{"compound": "rhombohedral Fe3MnTa2", "space_group": "R-3m, rhombohedral", "method": "r²SCAN", "stabilisation energy of spiral magnetic order with respect to the lowest-energy collinear order [meV per magnetic atom]": 0.0, "twist rate of the spin spiral [° per nm]": 0, "canting angle from collinear alignment of the spin spiral's closest spins that rotate relative to each other [degrees]": 0.00}
{"compound": "triclinic FeMnCu2O4", "space_group": "P-1, triclinic", "method": "r²SCAN+U", "stabilisation energy of spiral magnetic order with respect to the lowest-energy collinear order [meV per magnetic atom]": 0.0, "twist rate of the spin spiral [° per nm]": 0, "canting angle from collinear alignment of the spin spiral's closest spins that rotate relative to each other [degrees]": 0.00, "share of the cost of twisting the spins removed by exchange frustration [%]": 50}
{"compound": "MnFeAl", "space_group": "I4mm", "method": "r²SCAN", "stabilisation energy of spiral magnetic order with respect to the lowest-energy collinear order [meV per magnetic atom]": 4.0, "twist rate of the spin spiral [° per nm]": 176, "spin-spiral period length 2π/q [Å]": 20, "canting angle from collinear alignment of the spin spiral's closest spins that rotate relative to each other [degrees]": 37}
{"compound": "Mn6O6TeF6", "space_group": "R-3", "method": "r²SCAN", "stabilisation energy of spiral magnetic order with respect to the lowest-energy collinear order [meV per magnetic atom]": 0.5, "twist rate of the spin spiral [° per nm]": 207, "spin-spiral period length 2π/q [Å]": 17}
{"compound": "Sr2IrO5", "space_group": "Pna21", "method": "r²SCAN", "stabilisation energy of spiral magnetic order with respect to the lowest-energy collinear order [meV per magnetic atom]": 2.3, "twist rate of the spin spiral [° per nm]": 199, "spin-spiral period length 2π/q [Å]": 18}
{"compound": "orthorhombic NiSrN", "space_group": "Pnma, orthorhombic", "method": "r²SCAN", "stabilisation energy of spiral magnetic order with respect to the lowest-energy collinear order [meV per magnetic atom]": 0.0, "share of the cost of twisting the spins removed by exchange frustration [%]": 100, "canting angle from collinear alignment of the spin spiral's closest spins that rotate relative to each other [degrees]": 0.00, "twist rate of the spin spiral [° per nm]": 0}
{"compound": "monoclinic Co4FeGe", "space_group": "C2/m, monoclinic", "method": "r²SCAN", "stabilisation energy of spiral magnetic order with respect to the lowest-energy collinear order [meV per magnetic atom]": 0.0, "share of the cost of twisting the spins removed by exchange frustration [%]": 10, "canting angle from collinear alignment of the spin spiral's closest spins that rotate relative to each other [degrees]": 0.00, "twist rate of the spin spiral [° per nm]": 0}
{"compound": "monoclinic TiCu3O4", "space_group": "C2/m, monoclinic", "method": "r²SCAN+U", "stabilisation energy of spiral magnetic order with respect to the lowest-energy collinear order [meV per magnetic atom]": 0.0, "twist rate of the spin spiral [° per nm]": 0, "canting angle from collinear alignment of the spin spiral's closest spins that rotate relative to each other [degrees]": 0.00}
{"compound": "rhombohedral IrBi6O12", "space_group": "R-3, rhombohedral", "method": "r²SCAN", "stabilisation energy of spiral magnetic order with respect to the lowest-energy collinear order [meV per magnetic atom]": 0.0, "twist rate of the spin spiral [° per nm]": 0, "canting angle from collinear alignment of the spin spiral's closest spins that rotate relative to each other [degrees]": 0.00, "share of the cost of twisting the spins removed by exchange frustration [%]": 0.00}
{"compound": "trigonal RhAlGaFeO6", "space_group": "P3m1, trigonal", "method": "r²SCAN+U", "stabilisation energy of spiral magnetic order with respect to the lowest-energy collinear order [meV per magnetic atom]": 19.3, "twist rate of the spin spiral [° per nm]": 763, "spin-spiral period length 2π/q [Å]": 5, "canting angle from collinear alignment of the spin spiral's closest spins that rotate relative to each other [degrees]": 60}
{"compound": "Sr3MnAsF5", "space_group": "R-3m", "method": "r²SCAN+U", "stabilisation energy of spiral magnetic order with respect to the lowest-energy collinear order [meV per magnetic atom]": 7.8, "spin-spiral period length 2π/q [Å]": 13, "canting angle from collinear alignment of the spin spiral's closest spins that rotate relative to each other [degrees]": 61, "twist rate of the spin spiral [° per nm]": 283}
{"compound": "trigonal Ir2Co4MnB5", "space_group": "P-3m1, trigonal", "method": "r²SCAN", "stabilisation energy of spiral magnetic order with respect to the lowest-energy collinear order [meV per magnetic atom]": 0.0, "twist rate of the spin spiral [° per nm]": 0, "canting angle from collinear alignment of the spin spiral's closest spins that rotate relative to each other [degrees]": 0.00}